Calculated properties

Interstitial N in diamond cubic Si [Fd-3m] (charge 0, Cs symmetry, local vibrational mode: the 3rd highest of 4, mostly of atoms other than the defect's N) was studied in r2SCAN, where its harmonic wavenumber equals 545 cm^-1, its harmonic frequency calculated in the 64-atom host supercell with one k-point equals 542 cm^-1 and its harmonic vibrational frequency with silicon-30 substituted for silicon-28 at a site 1.73 Å from the defect's nitrogen atom equals 536 cm^-1.
The band of the symmetric Si-Cl stretch of Cl bonded to Si (mixed with the motion of the slab's own bonds; skeletal bend at Si bonded to three Cl and O; one mode per cell) at the reacting site after the step O-H* + Si(nPr)Cl3 → O-SiCl3* + C3H8 on α-cristobalite SiO2(101) with 4.9 single silanols per nm² (1.6 nm² cell) was studied in r2SCAN+rVV10 (remark: such values missed their lab check in r2SCAN+rVV10; the product may have lower forms; less sure, as it couples to atoms that were held), where its harmonic wavenumber equals 456 cm^-1 and its harmonic band position after H → D exchange equals 455 cm^-1.